Within DD-PBE0 on HSE06 geometries, a pair made of aluminum at the zirconium position and scandium at the zirconium position (Al_Zr–Sc_Zr) in baddeleyite (ZrO2) (charge -1, spin 1/2, about C1 symmetry, nucleus: Zr with 7 O at 2.05 to 2.31 Å, 2.31 Å from the atom with the most spin) (remark: this charge is never the stable one) is found to have a ⁹¹Zr nuclear quadrupole coupling constant (NQCC) of -41.2 MHz and a local spin population from Voronoi analysis of -0.011 electrons.